Compound, Symmetry, Case, Functional, Remark, Result
InAl2PAs2, P3m1, "+2% strain along [0001], no Poisson relaxation", r²SCAN, -, strain energy Es 4.271 meV/atom; uniaxial stress (tension positive) 2.864 GPa
LaLuPS, R3m, -, r²SCAN, -, ΔEf -2.10 eV per atom
Ba2Ca2O2SeTe, P3m1, -, PBEsol, -, elastic modulus C13 35.55 GPa; elastic modulus C33 61.06 GPa; elastic modulus C44 23.52 GPa; Voigt-Reuss-Hill Poisson ratio ν_VRH 0.329; longitudinal wave speed cL in a polycrystal 3.907 km s⁻¹; aggregate shear-wave velocity VS 1.973 km s⁻¹
Mg5ZnO6, P-6m2, -, PBEsol, without LO-TO splitting, ω_max(Γ) 618 cm⁻¹
FeCoNi2, P4/mmm, "biaxial ε∥ = +2%, (001) plane", PBEsol, -, "near-Fermi-level density of states (DOS, window half-width ≈ 0.2 eV) 0.826 states/eV per atom; average band velocity magnitude at EF 3.101 10⁵ m/s; DOS spin polarization near EF -61.49 %; highest spin magnetic moment among all atomic sites 2.757 μ_B; strain energy Es 8.486 meV/atom; average in-plane stress (tensile positive) 5.790 GPa"
MgAuCu2, I4/mmm, -, HISS+SOC, -, theoretical E_gap 0.00 eV
Co4HfNbSi4, Cmmm, +2.4% uniaxial strain along [100], MACE-MPA-0 (machine-learned potential), -, frequency of the lowest Γ-point optical mode (negative values denote imaginary frequencies) 63.00 cm⁻¹
TiTaN2, P-3m1, -, optB88-vdW, -, frequency of the lowest Γ-point optical mode (negative values denote imaginary frequencies) 187.1 cm⁻¹